Compound & System & Functional & Largest angle subtended at Zr by two F atoms [deg] \\
\hline
gaseous ZrF4(C2H4)⁻ & doublet, anion of: (ethylene)tetrafluorozirconium & ωB97X-D3(BJ) & 169 \\